First-principles data

compound & symmetry & functional & result & lab value \\
\hline
monoclinic indium(II) sulfide & No. 10 & r²SCAN & density 4.89 g/cm³; energy above competing phases 9 meV/atom; cohesive energy 3.37 eV/atom & InS (orthorhombic, Pnnm): density 5.2 g/cm³ (298 K) \\
Sc2SnSe6 & P-31m & r2SCAN+rVV10 & density 5.07 g/cm³; energy above competing phases 207 meV/atom; cohesive energy 4.16 eV/atom; states at Fermi level 0.85 per eV per atom & - \\
orthorhombic NaCaNb$_2$O$_6$ & No. 31 & r²SCAN & density 4.78 g/cm³; energy above competing phases 5 meV/atom; cohesive energy 6.24 eV/atom; states at Fermi level 0.21 per eV per atom & - \\
monoclinic In$_2$Ti$_5$O$_{12}$ & No. 12 & revTPSS & density 4.64 g/cm³ & - \\
orthorhombic Cs$_3$In$_6$Sb$_2$As$_4$ & No. 71 & r2SCAN+rVV10 & density 5.48 g/cm³; energy above competing phases 53 meV/atom; cohesive energy 2.83 eV/atom; states at Fermi level 0.16 per eV per atom & - \\
Li4Al3NbO8 & P63/mmc & r²SCAN & density 4.05 g/cm³; energy above competing phases 20 meV/atom; cohesive energy 5.75 eV/atom & - \\
monoclinic TaSiN$_3$ & No. 12 & r²SCAN & density 7.73 g/cm³; energy above competing phases 144 meV/atom; cohesive energy 6.53 eV/atom & - \\
rhombohedral TlHg$_3$Cd$_3$GeAs$_3$Se$_{12}$ & No. 146 & r2SCAN+rVV10 & density 6.03 g/cm³; energy above competing phases 36 meV/atom; cohesive energy 2.69 eV/atom & - \\
hexagonal Li$_2$IrF & No. 194 & r2SCAN+rVV10 & density 9.00 g/cm³; energy above competing phases 61 meV/atom; cohesive energy 4.58 eV/atom; states at Fermi level 0.31 per eV per atom & - \\
MgBeSe2 & Pna21 & r2SCAN+rVV10 & density 3.75 g/cm³; energy above competing phases 48 meV/atom; cohesive energy 3.94 eV/atom & - \\
monoclinic LaNiO$_2$(AsO$_4$) & No. 11 & r²SCAN & density 5.38 g/cm³; energy above competing phases 133 meV/atom; cohesive energy 5.07 eV/atom & - \\
tetragonal ZrNb$_{13}$N & No. 129 & r²SCAN & density 8.39 g/cm³; energy above competing phases 10 meV/atom; cohesive energy 6.52 eV/atom; states at Fermi level 1.15 per eV per atom & - \\
rhombohedral InGa$_3$Bi$_3$As & No. 160 & r²SCAN & density 6.85 g/cm³; energy above competing phases 63 meV/atom; cohesive energy 2.66 eV/atom; states at Fermi level 0.04 per eV per atom & - \\
orthorhombic MgHfZrN$_3$ & No. 44 & r²SCAN & density 8.15 g/cm³; energy above competing phases 29 meV/atom; cohesive energy 6.43 eV/atom; states at Fermi level 0.19 per eV per atom & - \\
tetragonal Co$_8$Sn & No. 139 & r²SCAN & density 9.19 g/cm³; energy above competing phases 96 meV/atom; cohesive energy 4.47 eV/atom; states at Fermi level 0.53 per eV per atom & - \\
monoclinic Hg$_2$GaC & No. 14 & r²SCAN & density 9.52 g/cm³; cohesive energy 2.80 eV/atom; states at Fermi level 0.27 per eV per atom & - \\
cubic Gd$_2$Te$_2$O$_7$ & No. 227 & r²SCAN & density 7.26 g/cm³; energy above competing phases 238 meV/atom; cohesive energy 5.10 eV/atom & - \\
Ir2Pt6BeSi3 & R3m & r²SCAN & density 15.51 g/cm³; energy above competing phases 8 meV/atom; cohesive energy 6.23 eV/atom; states at Fermi level 0.29 per eV per atom & - \\
two-layer pseudowollastonite (monocalcium silicate) & - & r²SCAN & density 2.93 g/cm³; energy above competing phases 17 meV/atom; cohesive energy 6.30 eV/atom & density 2.9 g/cm³ (pseudowollastonite) \\
Pa3C & Immm & rev-vdW-DF2 & density 14.02 g/cm³; energy above competing phases 107 meV/atom; states at Fermi level 1.48 per eV per atom & - \\
orthorhombic HgZn$_2$Se$_3$ & No. 44 & r²SCAN & density 6.36 g/cm³; energy above competing phases 11 meV/atom; cohesive energy 2.47 eV/atom & - \\
monoclinic Li$_4$C$_4$As & No. 11 & GGA-PBEsol & density 2.32 g/cm³; energy above competing phases 60 meV/atom; states at Fermi level 0.25 per eV per atom & - \\
orthorhombic Sc$_3$BC$_3$ & No. 63 & r²SCAN & density 3.50 g/cm³; energy above competing phases -5 meV/atom; cohesive energy 6.55 eV/atom; states at Fermi level 0.17 per eV per atom & - \\
tetragonal Hg$_2$GeSe$_4$ & No. 82 & r2SCAN+rVV10 & density 7.09 g/cm³; energy above competing phases -15 meV/atom; cohesive energy 2.61 eV/atom & density 7.241 g/cm³ (low-temperature tetragonal, 150 K, calculated from lattice parameters, X-ray) \\
orthorhombic Li$_2$CuPO$_4$ & No. 31 & r2SCAN+U & density 3.55 g/cm³; energy above competing phases 16 meV/atom & - \\
hexagonal TiTa$_4$N$_6$ & No. 182 & r²SCAN & density 11.95 g/cm³; energy above competing phases -25 meV/atom; cohesive energy 7.40 eV/atom; states at Fermi level 0.07 per eV per atom & - \\
tetragonal ordered Hg$_{0.2}$Cd$_{0.8}$O & No. 87 & r²SCAN & density 9.12 g/cm³; energy above competing phases 46 meV/atom; cohesive energy 2.94 eV/atom; states at Fermi level 0.07 per eV per atom & - \\
tetragonal LiIn$_2$AsSe$_2$ & No. 119 & r²SCAN & density 4.81 g/cm³; energy above competing phases 9 meV/atom; cohesive energy 3.20 eV/atom & - \\
Zr2MoC3 & P-3m1 & r²SCAN & density 7.24 g/cm³; energy above competing phases 74 meV/atom; cohesive energy 7.29 eV/atom; states at Fermi level 0.24 per eV per atom & - \\
orthorhombic Cu$_2$CdPtO$_4$ & No. 65 & r2SCAN+U & density 8.25 g/cm³; energy above competing phases 17 meV/atom & - \\
hexagonal HfOs$_2$ & No. 194 & r²SCAN & density 18.74 g/cm³; energy above competing phases 87 meV/atom; cohesive energy 7.96 eV/atom; states at Fermi level 0.85 per eV per atom & - \\
rhombohedral AuAlO$_2$ & No. 166 & r2SCAN+rVV10 & density 9.63 g/cm³; energy above competing phases 19 meV/atom; cohesive energy 5.44 eV/atom & - \\